Calculated properties

rev-vdW-DF2 run on cyclo[C(CH3)CH(O)CHCHCH](ads) → MeCp(ads) + O(ads) on Ir(100) finished: d_TS(C-O), breaking bond = 1.92 angstrom, modulus of the imaginary harmonic frequency of the transition structure on a rigid slab = 375 cm⁻¹, net charge on the adsorbate at the saddle point (Bader partitioning) = -0.73 e, E_ZPE(TS) − E_ZPE(IS) = -0.10 eV
rev-vdW-DF2 run on loss of one O atom from adsorbed CHCCHCHO to the Rh(100) surface, leaving CHCHCCH* and O* finished: d_TS(C-O), breaking bond = 2.26 angstrom, modulus of the imaginary harmonic frequency of the transition structure on a rigid slab = 248 cm⁻¹, net charge on the adsorbate at the saddle point (Bader partitioning) = -1.01 e, E_ZPE(TS) − E_ZPE(IS) = -0.08 eV